Simulation summary

Calculations on Ru-doped 2H-MoSe2 (P63/mmc) with 4.17% of Mo sites substituted (6.7×10²⁰ cm⁻³) (bulk vdW solid, neutral dopant array, undoped-host lattice parameters from r2SCAN+rVV10, site point group mm2, SOC off) with LAK on r2SCAN+rVV10 geometries (remark: not checked against measurements; another form is close in energy, and other methods may prefer it) yield a shift on doping of the lowest level into which the conduction band edge splits of -0.207 eV, a spectral weight of the lowest level into which the conduction band edge splits of 16 %, a shift on doping of the second-lowest level into which the conduction band edge splits of -0.089 eV, a spectral weight of the second-lowest level into which the conduction band edge splits of 18 %, a shift on doping of the third-lowest level into which the conduction band edge splits of 0.007 eV and a spectral weight of the third-lowest level into which the conduction band edge splits of 41 %.
With TASK on r2SCAN geometries, we obtain for F-43m AlSb with [Si_Al] = 1.1×10²¹ cm⁻³ (6.25% of Al sites) (ordered doping with neutral centers, lattice parameters constrained to undoped r2SCAN+rVV10 values, excluding spin-orbit coupling) (remark: not checked against measurements; the conduction band edge is ill-defined) a shift on doping of the lowest level into which the conduction band edge splits (minority spin) of -0.181 eV, a spectral weight of the lowest level into which the conduction band edge splits (minority spin) of 56 %, a shift on doping of the second-lowest level into which the conduction band edge splits (minority spin) of 0.083 eV and a spectral weight of the second-lowest level into which the conduction band edge splits (minority spin) of 40 %.
Calculations on Mn-doped 2H-MoSe2 (P63/mmc) with 4.17% of Mo sites substituted (6.7×10²⁰ cm⁻³) (bulk vdW solid, neutral dopant array, undoped-host lattice parameters from r2SCAN+rVV10, site point group mm2, SOC off) with LAK on r2SCAN+rVV10 geometries (remark: not checked against measurements; another form is close in energy, and other methods may prefer it) yield a shift on doping of the lowest level into which the conduction band edge splits (majority spin) of -0.371 eV, a spectral weight of the lowest level into which the conduction band edge splits (majority spin) of 12 %, a shift on doping of the second-lowest level into which the conduction band edge splits (majority spin) of 0.004 eV, a spectral weight of the second-lowest level into which the conduction band edge splits (majority spin) of 35 %, a shift on doping of the third-lowest level into which the conduction band edge splits (majority spin) of 0.063 eV and a spectral weight of the third-lowest level into which the conduction band edge splits (majority spin) of 14 %.
Calculations on Cl-doped InP (F-43m, 6.1×10²⁰ cm⁻³, 3.12% of P sites substituted) (periodic array of neutral dopants, at the undoped r2SCAN+rVV10 lattice, site symmetry m, no spin-orbit coupling) with LAK on r2SCAN geometries (remark: not checked against measurements; the host is distorted throughout the cell) yield a shift on doping of the lowest level into which the conduction band edge splits of -1.388 eV, a spectral weight of the lowest level into which the conduction band edge splits of 8 %, a shift on doping of the second-lowest level into which the conduction band edge splits of 0.061 eV and a spectral weight of the second-lowest level into which the conduction band edge splits of 78 %.
With HSE06 on r2SCAN geometries, we obtain for cubic BN (F-43m) with Ge on 6.25% of the N sites (5.3×10²¹ cm⁻³) (periodic array of neutral dopants, at the undoped r2SCAN lattice, site symmetry -43m, no spin-orbit coupling) (remark: not checked against measurements; another form is close in energy, and other methods may prefer it; its carriers are neither clearly free nor bound) a shift on doping of the lowest level into which the conduction band edge splits (minority spin) of -0.090 eV, a spectral weight of the lowest level into which the conduction band edge splits (minority spin) of 29 %, a shift on doping of the second-lowest level into which the conduction band edge splits (minority spin) of 0.193 eV and a spectral weight of the second-lowest level into which the conduction band edge splits (minority spin) of 64 %.
With LAK on r2SCAN geometries, we obtain for Cd-doped GaSb (F-43m, 5.5×10²⁰ cm⁻³, 3.12% of Ga sites substituted) (ordered doping with neutral centers, lattice parameters constrained to undoped r2SCAN+rVV10 values, excluding spin-orbit coupling) (remark: not checked against measurements) a shift on doping of the lowest level into which the conduction band edge splits of 0.031 eV, a spectral weight of the lowest level into which the conduction band edge splits of 84 %, a shift on doping of the second-lowest level into which the conduction band edge splits of 0.286 eV and a spectral weight of the second-lowest level into which the conduction band edge splits of 9 %.
Calculations on GaAs (F-43m) with Pb on 6.25% of the Ga sites (1.4×10²¹ cm⁻³) (periodic array of neutral dopants, at the undoped r2SCAN lattice, no spin-orbit coupling) with LAK on r2SCAN geometries (remark: not checked against measurements; its carriers are neither clearly free nor bound; the conduction band edge is ill-defined) yield a shift on doping of the lowest level into which the conduction band edge splits (majority spin) of -0.599 eV, a spectral weight of the lowest level into which the conduction band edge splits (majority spin) of 39 %, a shift on doping of the second-lowest level into which the conduction band edge splits (majority spin) of 0.096 eV and a spectral weight of the second-lowest level into which the conduction band edge splits (majority spin) of 59 %.
Calculations on MgZnO2 (Pmc2₁) with 3.12% Mo on the Zn site, 6.6×10²⁰ Mo atoms/cm³ (ordered alloy, periodic array of neutral dopants, at the undoped r2SCAN lattice, site symmetry 1, no spin-orbit coupling) with r²SCAN (remark: not checked against measurements; another form is close in energy, and other methods may prefer it) yield a shift on doping of the lowest level into which the conduction band edge splits (majority spin) of -0.160 eV, a spectral weight of the lowest level into which the conduction band edge splits (majority spin) of 58 %, a shift on doping of the second-lowest level into which the conduction band edge splits (majority spin) of 0.152 eV and a spectral weight of the second-lowest level into which the conduction band edge splits (majority spin) of 39 %.
Calculations on 2H-MoTe2 (P63/mmc) doped on the Te site to Br/(Br + Te) = 6.25% (1.6×10²¹ cm⁻³) (bulk layered crystal, periodic neutral dopants, undoped r2SCAN+rVV10 lattice, site symmetry m, no SOC) with TASK on r2SCAN+rVV10 geometries (remark: not checked against measurements; another form is close in energy, and other methods may prefer it; the conduction band edge is ill-defined) yield a shift on doping of the lowest level into which the conduction band edge splits (minority spin) of -0.085 eV, a spectral weight of the lowest level into which the conduction band edge splits (minority spin) of 16 %, a shift on doping of the second-lowest level into which the conduction band edge splits (minority spin) of 0.087 eV, a spectral weight of the second-lowest level into which the conduction band edge splits (minority spin) of 65 %, a shift on doping of the third-lowest level into which the conduction band edge splits (minority spin) of 0.300 eV and a spectral weight of the third-lowest level into which the conduction band edge splits (minority spin) of 7 %.
Calculations on anatase TiO2 (I41/amd) with W on 3.12% of the Ti sites (9.1×10²⁰ cm⁻³) (periodic array of neutral dopants, at the undoped r2SCAN lattice, no spin-orbit coupling) with LAK on r2SCAN geometries (remark: not checked against measurements) yield a shift on doping of the lowest level into which the conduction band edge splits (majority spin) of -0.068 eV, a spectral weight of the lowest level into which the conduction band edge splits (majority spin) of 86 %, a shift on doping of the second-lowest level into which the conduction band edge splits (majority spin) of 0.230 eV and a spectral weight of the second-lowest level into which the conduction band edge splits (majority spin) of 12 %.